Calculations on a Pca2_1 HfO2 (101) slab in vacuum (8 cation layers) (polar axis: c, adsorbed H2O: 3 per face, cell area: 36 Å²) with LDA on r2SCAN+rVV10 geometries (remark: not checked against measurements; includes the effect of the field from its faces' net charge; it may have no barrier to the lower form; only metastable) yield a surface excess energy per unit area relative to the parent crystal and gaseous H2O at 0 K, averaged over both sides of -0.306 J m⁻² and a formation energy relative to monoclinic P21/c bulk and gas-phase H2O at 0 K of -38.2 meV per cation.